Q: What does GGA-PBEsol give for the monoclinic Co-Cu-Al compound Co2CuAl(001) surface in C2/c (8.3 Å thick film)?
A: The electronic DOS in a window of about ±0.2 eV centered on the Fermi energy is 1.037 states/eV per atom, the near-E_F spin polarization is -48.80 % and the largest local spin magnetic moment μ_spin is 1.381 μB.

Task: estimate the LDA result for a freestanding sheet of monoclinic VCrP2Se8 in C2 (2-layer stack).
Answer: electronic DOS in a window of about ±0.2 eV centered on the Fermi energy 0.499 states/eV per atom, near-E_F spin polarization 75.57 % and largest local spin magnetic moment μ_spin 2.791 μB